Computed values

| Crystal | Symmetry | System | Method | Calculated band gap [eV] |
|---|---|---|---|---|
| LaZnPS(11-20) | R-3m | 10.8 Å thick layer | PBEsol | 1.17 |
| MnCu3Al6 | P3m1 | (11-20) surface, 6.1 Å film | HSE06 | 0.00 |